DFT results

compound; symmetry; theory; result
CrRh4CuAl2; P4/mmm; r²SCAN; net magnetization 0.00 μB/atom
Na2Cr(CO3)(SO4); P2_1/m; r²SCAN+U; "magnitude of CQ(Cr) 16.4 MHz; highest Cr NQR frequency 8.86 MHz; principal EFG component Vzz at the C site 3.04 ×10²¹ V/m²; asymmetry parameter η of the C EFG tensor 0.34; principal EFG component Vzz at the S site -2.16 ×10²¹ V/m²; asymmetry parameter η of the S EFG tensor 0.86"
V2Ru5Ge; Pbam; r²SCAN; worst-axis resistivity scaling figure of merit ρ0 × λ 30.8 ×10⁻¹⁶ Ω m²
C20H22O4; C2; r²SCAN+rVV10; "electron effective mass along b 5.8 m_e; electron effective mass along a 6.4 m_e"
La8C3N; P6_3mc; r²SCAN; "nearest-neighbour La–N distance 2.55 angstrom; nearest-neighbour La–C distance 2.58 angstrom"
Mg5WIr6; Immm; r²SCAN; worst-axis resistivity scaling figure of merit ρ0 × λ 15.8 ×10⁻¹⁶ Ω m²
La3NbO7; C222_1; r²SCAN shifted to the HSE06 gap; "long-wavelength refractive index 2.08; high-frequency relative permittivity 4.31; optical constant n at 589 nm 2.13; birefringence Δn at long wavelengths 0.039; birefringence at 589 nm 0.044; νd 31"
Cs2ZnRu(CN)6; Fm-3m; r²SCAN; "electron effective mass for density of states calculations 11 m_e; effective density of states for electrons at T = 300 K 9e+20 per cm³; spacing of the two lowest CBs 0.00 eV; effective mass of a hole (m*h) 2.4 m_e; valence-band density-of-states effective mass 10 m_e; valence-band effective DOS at 300 K 8.5e+20 per cm³"
C30H28B2N2O4; P-1; r²SCAN+rVV10; bulk modulus K 13 GPa
NbWMo14; P4/mmm; r²SCAN; formation energy from the elements -0.03 eV/atom
Ti3TeI4Br3; P3m1; r²SCAN+U+rVV10; "5p orbital population per I atom (occupied states) 5.3; I 5p-band center vs. VBM (occupied states) -2.36 eV; 4p orbital population per Br atom (occupied states) 5.4; Br 4p-band center vs. VBM (occupied states) -3.06 eV"
Sr3Cr2O8; P1; r²SCAN+U; "3d orbital population per Cr atom (occupied states) 3.9; Cr 3d-band center vs. VBM (occupied states) -5.12 eV; 2p orbital population per O atom (occupied states) 5.0; O 2p-band center vs. VBM (occupied states) -4.12 eV"